Computed values

Formula, Space group, System, Functional, Solution energy of Sb on the C site [eV], ΔH_sol(Sb on C site) at saturation [eV], Change in supercell volume on replacing one carbon atom with antimony [Å^3]
Zr2AlC MAX phase, P63/mmc, dilute Sb solute, DFT-r2SCAN, 3.13, 4.90, 22.7
orthorhombic scandium monocarbide, "Pnma, orthorhombic", single antimony impurity atom, DFT-r2SCAN, 3.18, 4.71, 22.9